According to r2SCAN, Re substituting for V in tetragonal zircon BiVO4 (I41/amd) (1 in 6) (remark: doubtful: differences from other cells or methods may come from unequal k-meshes, smearings or other settings) has a largest spin moment on one atom of 0.817 μB.
At the HSE06 level, the (001) surface of Mg2CuAs2O8 (P-1) (12.4 Å film) shows a largest spin moment on one atom of 0.765 μB.
At the HISS level, a (110) slab of In$_{2}$Co$_{3}$O$_{8}$ (C2/m) (9.9 Å film) shows a largest spin moment on one atom of 2.303 μB.
According to r2SCAN, a neutral Si vacancy (VSi) in ordered SnGe$_{0.5}$Si$_{1.5}$N$_{4}$ (R3m) (28-atom cell) has a largest spin moment on one atom of 0.606 μB.
According to HISS, a (010) slab of MnCuSrSe$_{3}$ (P2$_{1}$/m) (7.8 Å film) has a largest spin moment on one atom of 4.197 μB.
At the HSE06 level, Cu$_{3}$BaO$_{4}$ (Cmmm) (remark: doubtful) shows a largest spin moment on one atom of 0.647 μB.
According to PBEsol+SOC, ErNaCl$_{4}$ (P2/c) has a largest spin moment on one atom of 2.674 μB and a largest orbital moment on one atom, in size of 3.136 μB.
At the r2SCAN+rVV10 level, the (001) surface of LiFeSn2O6 (C2/c) (5.5 Å film) (remark: not the ground state; doubtful: the result may have an error that comes from the set-up or the analysis) shows a largest spin moment on one atom of 3.862 μB.